First-principles data

[r2SCAN+rVV10] α-cristobalite SiO2(101) with 4.9 single silanols per nm², reaction O-SiH(NMe2)2* + NH3 → O-SiH(NH2)(NMe2)* + HNMe2 (co-reactant's ligand exchange; following O-H* + SiH(NMe2)3 → O-SiH(NMe2)2* + HNMe2; the grafted Si is bonded to one O of the surface), 1.63 nm² cell (remark: not checked against measurements): E_ads before reaction (negative = bound) = -0.70 eV, E_rxn (separated products vs. separated reactants) = 0.26 eV, ΔE_rxn from the separated reactants to the separated products, at the most favourable site found = -0.11 eV, pre-desorption reaction energy, from separated reactants to adsorbed products = -0.52 eV, desorption energy of the gas-phase product = 0.78 eV